Calculated properties

LDA run on polar orthorhombic (Pca21) ZrO2 with Ti on 18.8% of the cation sites, stress-free, one quasi-random Zr26Ti6O64 cell, single domain, axis 1 the long one and 3 along the polarization as counted from fluorite (remark: not checked against measurements) finished: 31 component of the piezoelectric stress tensor e = -2.69 C/m², 32 component of the piezoelectric stress tensor e = -2.47 C/m², 15 component of the piezoelectric stress tensor e = -0.62 C/m², 24 component of the piezoelectric stress tensor e = 0.89 C/m²
r2SCAN-D4//ωB97X-D3(BJ) run on formation of the PF3⁺/O⁻ ion pair in electron collisions with free POF3 molecules (remark: not checked against measurements) finished: thermodynamic energy threshold E_thr at 0 K = 15.21 eV